Compound  System  Method  Remark  O 1s binding energy shift in the initial-state approximation, relative to the O mean in the pristine film [eV]  ΔEB(O 1s, initial state) with respect to the same site in the defect-free cell [eV]
amorphous In-Ga-Zn oxide (In:Ga:Zn = 1:1:2)  O atom (bonded to 2 Ga and 1 Zn; to 1 Ga and 2 Zn without the defect; 3.24 Å from the defect) at an O vacancy (charge +2; the missing O was bonded to 2 In and 2 Zn; nearest metals Zn at 2.0 Å, In at 2.4 Å, In at 2.4 Å, Zn at 3.0 Å and Ga at 3.4 Å)  r2SCAN  not checked against measurements; a learned potential made the glass; includes a lasting rearrangement of the glass; without the cell's charged background, about 0.2 eV higher per unit of positive charge; with the core hole its sign may differ  0.12  0.78